Calculated properties

monoclinic H1 Na1 O4 Se1 (space group P2_1/c) by r²SCAN => strongest infrared line 3118 cm-1, strongest infrared line's intensity 1391 km/mol, total infrared intensity 3867 km/mol, highest polar longitudinal frequency 3169 cm-1
orthorhombic Cs1 F3 H2 (space group P2_12_12_1) by r²SCAN => strongest infrared line 2262 cm-1, strongest infrared line's intensity 2117 km/mol, total infrared intensity 7651 km/mol, highest polar longitudinal frequency 2725 cm-1
Mg2MnSc2S6 (space group C2/m) by r2SCAN and HSE06 => strongest infrared line 233 cm-1, strongest infrared line's intensity 1639 km/mol, total infrared intensity 7272 km/mol, highest polar longitudinal frequency 404 cm-1
tetragonal La2 Mg1 O4 (space group I4/mmm) by r²SCAN => strongest infrared line 102 cm-1, strongest infrared line's intensity 1731 km/mol, total infrared intensity 6039 km/mol, highest polar longitudinal frequency 743 cm-1